r2SCAN+rVV10 gives LiAs4O6Br [C2/m] a formation energy of -1.36 eV per atom.
DFT (r2SCAN) gives InTaO3 [R-3] a formation energy of -2.43 eV per atom.
r2SCAN+rVV10 predicts that BaHf2SnO6 [Cm] has a formation energy of -3.21 eV per atom.
r2SCAN+rVV10 gives Ga(NH3)F3 [Aem2] a formation energy of -1.75 eV per atom.